Calculations on Ti(NMe2)4 adsorbed on clean Cu(100) (coverage 0.99 per nm², intact) with r2SCAN+rVV10 yield a shortest bond from adsorbate Ti to surface Cu of 2.75 Å, a shortest bond from adsorbate N to surface Cu of 2.10 Å, a largest change in Ti-N bond length on adsorption of 0.113 Å and a largest change in C-N bond length on adsorption of 0.026 Å.